Simulation summary

With HSE06 hybrid DFT, we obtain for Al substituting for Co in HfCo4Ag (F-43m) (1 in 16) a substitution energy of -0.81 eV.

With r2SCAN+SOC, we obtain for Sr substituting for Ca in CaSc2Pt3 (P4/mmm) (1 in 4) (remark: doubtful: it includes the strain energy of another functional's geometry) a substitution energy of 0.48 eV.

Calculations on Si substituting for Al in In5AlN5As (P3m1) (1 in 4) with MACE-MPA-0 (machine-learned potential) yield a substitution energy of 0.65 eV.

Calculations on Br replacing Te (Br_Te) in Cd7S3Se2Te2 (Imm2) (1/4 substitution) with DFT (PBEsol) yield a substitution energy of 0.06 eV.

Calculations on Y replacing Hf (Y_Hf) in HfS3 (P21/m) (1/8 substitution) with PET-OMat-S+D3(BJ) (machine-learned potential) yield a substitution energy of 0.03 eV.

Calculations on In replacing Zn (In_Zn) (next to 4 Ta and 8 Zn) in TaCuZn2 (P4mm) (1/16 substitution) with r2SCAN meta-GGA yield a substitution energy of 0.46 eV.

Calculations on S replacing N (S_N) in Zr3InN2 (P63/mmc) (1/12 substitution) with PET-MAD-S 1.6 (machine-learned potential) yield a substitution energy of 1.50 eV.

With PET-OMAD-S (machine-learned potential), we obtain for Cd replacing Ca (Cd_Ca) (12-fold site) in Ca3Pd9B2Ge (P-3) (1/9 substitution) a substitution energy of 1.01 eV.